First-principles data

According to DFT (PBE), ScN in P63mc (lattice fixed to that of InN) has a computed lowest direct band-gap energy E_dir of 2.861 eV. When unstrained ScN (rock-salt, Fm-3m) is measured, the smallest direct gap is 2.1 eV. According to DFT (PBEsol), LuAgNb4O12 in P-1 (on the lattice of LuAgV4O12) has a computed lowest direct band-gap energy E_dir of 2.081 eV. According to DFT-LDA, CaMg2Bi2 in P-3m1 has a computed lowest direct band-gap energy E_dir of 0.485 eV. According to DFT (PBEsol), fluorite-type MgF2 in Fm-3m (at 4 GPa) has a computed lowest direct band-gap energy E_dir of 7.208 eV. Experiment gives MgF2 (P42/mnm) at ambient pressure a band gap of 12.2 eV.